NbLuO4 (#65) / SevenNet-l3i5 (machine-learned potential) / lowest optical-branch frequency at the BZ center (negative for an imaginary mode): -180.8 cm-1
Bi2SSeTe, two-dimensional (2D) nanosheet, +0.75% biaxial strain in its plane / PBEsol / lowest optical-branch frequency at the BZ center (negative for an imaginary mode): 42.50 cm-1
PbMgGe2N4 (#8) / SevenNet-0 (machine-learned potential) / lowest optical-branch frequency at the BZ center (negative for an imaginary mode): -89.20 cm-1
CaF2 (#225), +0.5% biaxial strain in the (111) plane / r2SCAN / lowest optical-branch frequency at the BZ center (negative for an imaginary mode): 254.3 cm-1 / average ε_∞: 2.189 [measured: unstrained CaF2 (fluorite, Fm-3m): electronic permittivity 2.045]
W4GeSi7 (#6) / PET-OMat-S (machine-learned potential) / lowest optical-branch frequency at the BZ center (negative for an imaginary mode): 128.3 cm-1
Mg2Pb (Fm-3m), +2% uniaxial strain along [110], other dimensions held / PBEsol / lowest optical-branch frequency at the BZ center (negative for an imaginary mode): 162.4 cm-1
Pt2As (#129) / SevenNet-l3i5 (machine-learned potential) (remark: doubtful: it relaxed to a cell whose proportions differ from the given one's by over 8%) / lowest optical-branch frequency at the BZ center (negative for an imaginary mode): -50.45 cm-1
HfSiC2 (#160), +0.5% uniaxial strain along [1-100] / PBE / lowest optical-branch frequency at the BZ center (negative for an imaginary mode): 131.1 cm-1 / average ε_∞: 11.82 / static refractive index n(0) averaged over directions: 3.438